DFT results

Task: estimate the r2SCAN with HSE06 band edges + a hydrogenic model with r2SCAN's band mass result for substitutional aluminum on the zinc site (AlZn) in ordered Mg0.5Zn0.5O in Pmc2_1, No. 26 (atomically ordered alloy) (remark: the host's gap may be too narrow; this method missed its lab check).
Answer: charge-state transition level (+/0) referenced to the VBM 3.78 eV and charge-state transition level (+/0) under the CBM 0.08 eV